First-principles data

Pb₂CdSnTe₄ (space group R3m) / GGA-PBEsol / V/N: 31.1 A^3/atom